r²SCAN predicts that vacant O site in amorphous In–Ga–Zn oxide (In:Ga:Zn = 1:3:2) (N = 168 atoms, sample 1) (remark: a learned potential made the glass; not checked against measurements; corrected for the glass's own relaxation) has a percolation threshold energy for long-range hopping above the most stable site, charge state +2 of 1.56 eV.

HSE predicts that vacant O site in amorphous In–Ga–Zn oxide (In:Ga:Zn = 3:1:2) (N = 168 atoms, sample 4) (remark: a learned potential made the glass; not checked against measurements; corrected for the glass's own relaxation) has a percolation threshold energy for long-range hopping above the most stable site, charge state +2 of 1.76 eV.

HISS gives interstitial H in amorphous In-Zn oxide (In:Zn = 1:5) (150-atom sample no. 1) (remark: a learned potential made the glass; the activation energy is too high, to judge by measurements) a percolation threshold energy for long-range hopping above the most stable site, charge state +1 of 1.49 eV.

HSE06 (relaxed in HSE06) predicts that H interstitial in amorphous In-Zn-O (In:Zn = 5:1) (N = 174 atoms, sample 5) (remark: a learned potential made the glass; the activation energy is too high, to judge by measurements) has a percolation threshold energy for long-range hopping above the most stable site, charge state +1 of 1.38 eV.